First-principles data

Pd2GeSi [Pmn21] (+2% uniaxial strain along [010]) was studied in DFT-PBE, where its density of states within about 0.2 eV of the Fermi energy equals 0.258 states/eV per atom, its strain energy Es equals 2.095 meV/atom and its axial stress under uniaxial loading (tensile positive) equals 2.111 GPa.

Within DFT-PBEsol, Ga3Zr [I4/mmm] is found to have a density of states within about 0.2 eV of the Fermi energy of 0.279 states/eV per atom, an average vF of 7.303 10⁵ m/s, an unscreened plasma energy averaged over polarisation directions of 5.066 eV, a ħω_p,ab of 5.214 eV, an intraband plasma energy for polarisation parallel to the c axis of 4.758 eV and a ρ0λ averaged over transport directions of 15.33 10⁻¹⁶ Ω m².

Within RPBE, a sheet of FeCoO4 (+1% biaxial strain in its plane) is found to have a density of states within about 0.2 eV of the Fermi energy of 0.621 states/eV per atom, a spin polarisation near the Fermi level of -59.02 % and a max. atomic spin moment ms of 1.887 Bohr magnetons.

MoOS [P4/nmm] was studied in WC, where its density of states within about 0.2 eV of the Fermi energy equals 0.582 states/eV per atom.

Within revTPSS, GaMo6As [Pm-3] is found to have a density of states within about 0.2 eV of the Fermi energy of 0.465 states/eV per atom.

MoTiN2 [P-3m1] (at 15 GPa) was studied in DFT-PBEsol, where its density of states within about 0.2 eV of the Fermi energy equals 0.244 states/eV per atom.

Within DFT (LDA), VTiO4 [I-4m2] (+2.4% (001) biaxial strain) is found to have a density of states within about 0.2 eV of the Fermi energy of 0.531 states/eV per atom, a spin polarisation near the Fermi level of 80.07 %, a max. atomic spin moment ms of 0.578 Bohr magnetons, a strain energy Es of 12.85 meV/atom and a mean in-plane stress (negative in compression) of 8.316 GPa.

Within RPBE, NiPtNb [Imm2] (lattice fixed to that of VPtNi) is found to have a density of states within about 0.2 eV of the Fermi energy of 0.646 states/eV per atom and an average vF of 4.830 10⁵ m/s.

Within PBE+D3(BJ), ReWS3Se [P3m1] is found to have a density of states within about 0.2 eV of the Fermi energy of 0.462 states/eV per atom, a spin polarisation near the Fermi level of 18.93 % and a max. atomic spin moment ms of 0.473 Bohr magnetons.

Within DFT-PBE, Si3C [P-4m2] is found to have a density of states within about 0.2 eV of the Fermi energy of 0.123 states/eV per atom.

Within PW91, ordered EuSe0.5Te0.5 [P4/mmm] (remark: doubtful) is found to have a density of states within about 0.2 eV of the Fermi energy of 0.618 states/eV per atom and a spin polarisation near the Fermi level of 82.10 %.

MoHf2N3 [P-3m1] was studied in DFT-r2SCAN, where its density of states within about 0.2 eV of the Fermi energy equals 0.420 states/eV per atom.

CoPtSi2 [Pmc21] (+2.25% shear strain between [100] and [010]) was studied in DFT-PBEsol, where its density of states within about 0.2 eV of the Fermi energy equals 0.231 states/eV per atom, its strain energy Es equals 2.618 meV/atom and its stress in shear equals 2.838 GPa.

face-centered cubic Ta was studied in PW91, where its density of states within about 0.2 eV of the Fermi energy equals 1.221 states/eV per atom and its average vF equals 5.581 10⁵ m/s.

Within DFT-PBEsol, cubic perovskite NbSrO3 (-0.75% (001) biaxial strain) is found to have a density of states within about 0.2 eV of the Fermi energy of 0.232 states/eV per atom, a strain energy Es of 1.891 meV/atom and a mean in-plane stress (negative in compression) of -3.167 GPa.

Within DFT-PBE, simple cubic Bi is found to have a density of states within about 0.2 eV of the Fermi energy of 0.591 states/eV per atom.